Computed values

* CaNi2 in P6_3/mmc, #194, (10-10) surface, slab thickness = 13.0 Å: DFT (PBEsol) mean distance to the nearest neighbour 2.559 Å, distance between the film's outermost nuclei 12.04 Å, shortest distance between two atoms 2.322 Å
* Y8Ag2Ga, film with its surfaces parallel to the (100) planes, ≈8-Å-thick layer with the outermost Ag substituted by Li, indices in the ordered crystal's lattice basis: DFT (PBEsol) mean distance to the nearest neighbour 3.108 Å, height between the outermost atoms 7.739 Å, distance from a replaced site to the nearest atom of the rest of the film 3.217 Å
* CaTcF6 in Fm-3m, #225, (0 0 1) surface, slab thickness = 8.3 Å: r2SCAN meta-GGA mean distance to the nearest neighbour 1.960 Å, distance between the film's outermost nuclei 8.145 Å, shortest distance between two atoms 1.832 Å
* Cu2InAlSe4 in I-42m, #121, (1 0 0) surface, slab thickness = 11.3 Å: DFT (PBEsol) mean distance to the nearest neighbour 2.400 Å, distance between the film's outermost nuclei 11.05 Å, shortest distance between two atoms 2.296 Å
* Sc5Ag4In in P4/mmm, #123, (1 1 0) surface, slab thickness = 9.6 Å: r2SCAN meta-GGA mean distance to the nearest neighbour 2.871 Å, distance between the film's outermost nuclei 7.701 Å, shortest distance between two atoms 2.788 Å
* MnCoCdSi in P4mm, #99, (1 1 0) surface, slab thickness = 5.8 Å: DFT (PBEsol) mean distance to the nearest neighbour 2.421 Å, distance between the film's outermost nuclei 4.254 Å, shortest distance between two atoms 2.206 Å
* TlGaO2 in Ima2, #46, (0 1 0) surface, slab thickness = 12.0 Å: HSE06 hybrid DFT mean distance to the nearest neighbour 2.013 Å, distance between the film's outermost nuclei 10.67 Å, shortest distance between two atoms 1.738 Å
* BaPdCl4 in Pbcn, (010) surface, 12.4 Å film: HSE06 hybrid DFT mean distance to the nearest neighbour 2.445 Å, distance between the film's outermost nuclei 10.61 Å, shortest distance between two atoms 2.308 Å
* VWMo2Si8 in Cmm2, (010) surface, 3.9 Å film: r2SCAN meta-GGA mean distance to the nearest neighbour 2.462 Å, distance between the film's outermost nuclei 2.440 Å, shortest distance between two atoms 2.402 Å
* RhPd, (11-20) film, about 10 Å thick, with Pt for the outermost Pd: DFT (PBEsol) mean distance to the nearest neighbour 2.603 Å, height between the outermost atoms 7.998 Å, distance from a replaced site to the nearest atom of the rest of the film 2.600 Å
* BaCuBi in P-6m2, #187, (11-20) surface, slab thickness = 11.6 Å: r2SCAN meta-GGA mean distance to the nearest neighbour 2.879 Å, distance between the film's outermost nuclei 9.604 Å, shortest distance between two atoms 2.562 Å
* Zr3SnN in Cmcm, (100) surface, 5.1 Å film: r2SCAN meta-GGA mean distance to the nearest neighbour 2.354 Å, distance between the film's outermost nuclei 4.272 Å, shortest distance between two atoms 2.150 Å
* CaPtAl in Pbcm, (010) surface, 3.8 Å film: r2SCAN meta-GGA mean distance to the nearest neighbour 2.535 Å, distance between the film's outermost nuclei 2.515 Å, shortest distance between two atoms 2.418 Å
* Nb5Au in Cmmm, #65, (1 0 0) surface, slab thickness = 6.9 Å: r2SCAN meta-GGA mean distance to the nearest neighbour 2.762 Å, distance between the film's outermost nuclei 4.715 Å, shortest distance between two atoms 2.734 Å
* MnFe2Ni in P4mm, #99, (1 1 0) surface, slab thickness = 5.2 Å: DFT (PBEsol) mean distance to the nearest neighbour 2.416 Å, distance between the film's outermost nuclei 4.067 Å, shortest distance between two atoms 2.395 Å
* Zr2PdAl, (110) film, about 11 Å thick, with Si for the outermost Al: DFT (PBEsol) mean distance to the nearest neighbour 2.825 Å, height between the outermost atoms 8.527 Å, distance from a replaced site to the nearest atom of the rest of the film 2.791 Å
* Al3PAs2 in P63mc, (10-10) surface, 10.3 Å film: HSE06 hybrid DFT mean distance to the nearest neighbour 2.381 Å, distance between the film's outermost nuclei 8.614 Å, shortest distance between two atoms 2.248 Å
* TiMoAl4, film with its surfaces parallel to the (001) planes, t_film ≈ 12 Å, surface ∥ parent {001}_tet, Ni replacing the outermost Ti: DFT (PBEsol) mean distance to the nearest neighbour 2.536 Å, height between the outermost atoms 9.972 Å, distance from a replaced site to the nearest atom of the rest of the film 2.372 Å
* Ra2AuO3 in Immm, #71, (0 0 1) surface, slab thickness = 6.7 Å: r2SCAN meta-GGA mean distance to the nearest neighbour 2.336 Å, distance between the film's outermost nuclei 4.136 Å, shortest distance between two atoms 2.068 Å
* Pb6S5 in C2/m, #12, (1 1 0) surface, slab thickness = 11.8 Å: DFT (PBEsol) mean distance to the nearest neighbour 2.729 Å, distance between the film's outermost nuclei 10.46 Å, shortest distance between two atoms 2.640 Å
* discandium trisulfide in Fddd, #70, (1 0 0) surface, slab thickness = 3.7 Å: HSE06 hybrid DFT mean distance to the nearest neighbour 2.377 Å, distance between the film's outermost nuclei 3.425 Å, shortest distance between two atoms 2.341 Å
* RbLi2F3 in I4/mmm, #139, (1 0 0) surface, slab thickness = 3.8 Å: HSE06 hybrid DFT mean distance to the nearest neighbour 1.974 Å, distance between the film's outermost nuclei 2.090 Å, shortest distance between two atoms 1.791 Å
* BaSr in Fd-3m, #227, (1 1 1) surface, slab thickness = 11.0 Å: r2SCAN meta-GGA mean distance to the nearest neighbour 4.113 Å, distance between the film's outermost nuclei 9.757 Å, shortest distance between two atoms 4.060 Å
* ThRhSb in F-43m, #216, (1 1 0) surface, slab thickness = 7.0 Å: r2SCAN meta-GGA mean distance to the nearest neighbour 2.782 Å, distance between the film's outermost nuclei 4.886 Å, shortest distance between two atoms 2.673 Å